First-principles data

Q: What does DFT (LDA) give for a (10-11) film of Sn4Pd2Ir (≈11-Å-thick layer with the outermost Sn substituted by Ge, indices in the ordered crystal's lattice basis)?
A: The workfunction is 4.7 eV.

Task: estimate the hybrid DFT (HSE06) result for Pd5Rh(1 0 1) in P4/mmm (10.6 Å thick layer).
Answer: workfunction 4.8 eV

Task: estimate the DFT (r2SCAN) result for Al5NiLa3 in P31m.
Answer: unit cell dimension a 7.243 Å and lattice parameter c 4.540 Å

Task: estimate the DFT-PBEsol result for the (100) surface of LaPd2Ga2 in P4/nmm (4.4 Å film) (remark: doubtful).
Answer: near-Fermi-level density of states (DOS, window half-width ≈ 0.2 eV) 0.714 states/eV per atom

Q: What does r2SCAN+rVV10 give for NiCs2Po2(0 1 0) in Immm (4.2 Å thick layer) (remark: doubtful)?
A: The workfunction is 3.4 eV.

Q: What does HISS give for a neutral indium vacancy (4-fold site) in AlIn2N2As in P3m1 (24-atom supercell)?
A: The near-Fermi-level density of states (DOS, window half-width ≈ 0.4 eV) is 0.301 states/eV per atom.

Q: What does DFT (r2SCAN) give for RbGeH3 in P21/m?
A: The direction-averaged hole mass mh (harmonic mean) is 1.106 mₑ, the G_Hill is 7.06 GPa, the VRH Young's modulus is 17.67 GPa, the Poisson's ratio νH in the Hill approximation is 0.251, the polycrystalline longitudinal sound velocity is 2.740 km/s and the transverse acoustic velocity vT in polycrystalline form is 1.579 km/s.

Task: estimate the EAM (force field) result for Ni2Pd8Fe in C2/m.
Answer: bulk modulus 187 GPa

Q: What does hybrid DFT (HSE06) give for ordered Ga0.7Al0.3(1 1 0) in C2/m (3.8 Å thick layer) (remark: doubtful: it includes the strain energy of another functional's geometry)?
A: The surface energy σ is 0.7 J/m².

Task: estimate the DFT (r2SCAN) result for Ti2La3N6(1 0 1) in I4/mmm (7.7 Å thick layer).
Answer: average nearest-neighbor distance ⟨dNN⟩ 2.091 Å, z_max − z_min of the slab's atomic positions 7.221 Å and minimum interatomic distance 1.892 Å

Task: estimate the hybrid DFT (HSE06) result for Cu6Ag(1 0 0) in Immm (6.6 Å thick layer).
Answer: computed Eg 0.0 eV

Q: What does DFT (r2SCAN) give for NiCuLaGe2(1 0 0) in P4/nmm (4.2 Å thick layer)?
A: The workfunction is 3.0 eV.

Task: estimate the r2SCAN+rVV10 result for a sheet of VOBr2 in Immm (1L).
Answer: computed Eg 0.3 eV

Q: What does BEEF-vdW give for the (110) surface of MgTiCuIn in P4mm (4.3 Å film)?
A: The near-Fermi-level density of states (DOS, window half-width ≈ 0.2 eV) is 0.973 states/eV per atom.

Q: What does hybrid DFT (HSE06) give for a selenium atom occupying an oxygen lattice site (site 1 of 2) in Rh4BaO8 in R-3m (substituted fraction x = 1/16) (remark: doubtful: it includes the strain energy of another functional's geometry)?
A: The substitution energy is 1.2 eV.

Q: What does r2SCAN+SOC give for ZrHfN(11-20) in P3m1 (8.1 Å thick layer)?
A: The workfunction is 3.1 eV.

Task: estimate the hybrid DFT (HSE06) result for the (100) surface of NaLiTe in P4/nmm (11.2 Å film).
Answer: surface energy σ 0.4 J/m²

Task: estimate the hybrid DFT (HSE06) result for TlZn2AgS4 in I-42m.
Answer: direction-averaged hole mass mh (harmonic mean) 0.351 mₑ

Q: What does DFT (LDA) give for CoIrCaSi2 in I-4m2?
A: The near-Fermi-level density of states (DOS, window half-width ≈ 0.2 eV) is 0.345 states/eV per atom.

Q: What does DFT (r2SCAN) give for In2Co2YLa3 in Cm?
A: The mass per unit volume is 6.687 g/cc, the average nearest-neighbor distance ⟨dNN⟩ is 2.636 Å, the unit cell dimension a is 15.38 Å, the b-axis lattice constant is 3.802 Å, the lattice parameter c is 7.272 Å and the conventional unit-cell parameter β is 95.05 degrees.

Task: estimate the DFT-PBEsol result for neutral nitrogen at an interstitial site in Ga2In3Ba3 in P63/mmc (32-atom supercell).
Answer: near-Fermi-level density of states (DOS, window half-width ≈ 0.4 eV) 0.491 states/eV per atom

Q: What does DFT (r2SCAN) give for a bismuth atom occupying a tellurium lattice site (site 2 of 2) in Mo2WSe2Te4 in P-6m2 (substituted fraction x = 1/16) (remark: doubtful: the moment doesn't fit the electron count, so bands are partly filled on this k-mesh)?
A: The total magnetic moment per cell is 0.750 μB and the max. atomic spin moment ms is 0.128 μB.

Q: What does HSE12s give for Pd3Pt4Sb in I4/mmm?
A: The near-Fermi-level density of states (DOS, window half-width ≈ 0.2 eV) is 0.745 states/eV per atom.

Task: estimate the DFT (r2SCAN) result for CrMn2C in Cmcm (remark: without LO-TO splitting).
Answer: maximum zone-center phonon frequency (no LO-TO splitting) 662 cm⁻¹

Q: What does PET-OMAD-S (machine-learned potential) give for Ta3Zr2C5 in R-3m?
A: The elastic constant C44 is 204.7 GPa and the Poisson's ratio νH in the Hill approximation is 0.244.

Q: What does EAM (force field) give for Al8Cu2Ag2Pt3Ni in Fmm2?
A: The bulk modulus is 105 GPa.

Q: What does DFT-PBEsol give for YLaO3(10-11) in P6/mmm (4.0 Å thick layer)?
A: The ionization potential (IP) is 4.0 eV.

Task: estimate the HISS+SOC result for a (100) film of Sn3PdBa (≈10 Å thick, Pd → Pt substitution at the outermost Pd sites) (remark: doubtful).
Answer: near-Fermi-level density of states (DOS, window half-width ≈ 0.2 eV) 0.353 states/eV per atom

Q: What does HISS give for Fe2YBSi(1 0 0) in I4mm (3.7 Å thick layer) (remark: doubtful)?
A: The spin polarisation in the vicinity of the Fermi level is 23.09 %.

Task: estimate the DFT (r2SCAN) result for Zn6HfSc5 in Cmmm.
Answer: unit cell dimension a 4.693 Å, b-axis lattice constant 14.12 Å, lattice parameter c 6.635 Å, mass per unit volume 6.011 g/cc, average nearest-neighbor distance ⟨dNN⟩ 2.862 Å and minimum interatomic distance 2.848 Å

Task: estimate the optB88-vdW result for a sheet of Sn3GeS4Se4 in Pm (number of layers: 2).
Answer: CBM depth below vacuum 5.7 eV

Task: estimate the DFT-PBEsol result for Rh substituting for Ti in Ti2AlC MAX phase in P63/mmc (1 in 16).
Answer: near-Fermi-level density of states (DOS, window half-width ≈ 0.4 eV) 0.468 states/eV per atom